Simulation summary

Q: What does LC-ωPBE-D3(BJ)/SMD//B3LYP-D4 give for the attack of HF(aq) that breaks the Si–N bond of Si(NH₂)₂(OH)-NHSiH₃ (a cluster representing silicon nitride) (6 further explicit waters, etchant at 1 mol/L, associative path) (remark: this method missed its lab check)?
A: The G(TS7) − G(separated reactants), Si–N breaks, 25 °C is -22.7 kJ/mol and the ΔG of the product complex vs. separated reactants (25 °C) is -63.3 kJ/mol.